amorphous gallium zinc oxide with an atomic Ga:Zn ratio of 5:1, Ga atom (bonded to 5 O; 3.87 Å from the defect) at interstitial H (charge +1; as a hydroxyl; nearest metals Zn at 2.4 Å, Ga at 2.6 Å, Ga at 2.6 Å, Zn at 2.8 Å and Zn at 2.8 Å); HSE06 on r2SCAN geometries (remark: such values missed their lab check; a learned potential made the glass); quadrupole coupling C_Q of ⁷¹Ga: 22.0 MHz
reactant complex of the gas-phase ligand exchange Ru(MeCp)2 + AlH3 → RuH(MeCp) + AlH2(MeCp), singlet; ωB97X-D3(BJ); Ru-C distance (bond that the reaction breaks): 2.15 Å; Ru-C Mayer bond order (bond that the reaction breaks): 2.31; Al-H distance (bond that the reaction breaks): 1.59 Å; Al-H Mayer bond order (bond that the reaction breaks): 0.95; Ru-H distance (bond that the reaction forms): 4.66 Å; Ru-H Mayer bond order (bond that the reaction forms): 0.00